{"formula": "a 2-atom Nb cluster on bare GaN(10-10)", "case": "lowest form found, unreacted with the surface", "xc": "rev-vdW-DF2", "remark": "the same calculation in r2SCAN+rVV10 missed its lab check; rests on an intact structure that is metastable against reacting with the surface", "formation energy per atom relative to the bulk metal [eV]": 1.89}
{"formula": "Pd_2 on the (101) surface of α-cristobalite SiO2 bearing 4.9 F atoms per nm²", "case": "lowest-energy isomer identified, without surface reaction", "xc": "PBEsol", "remark": "the same calculation in r2SCAN+rVV10 missed its lab check", "formation energy per atom relative to the bulk metal [eV]": 3.18, "mean adsorption energy per atom relative to free atoms (positive = exothermic) [eV]": 1.27}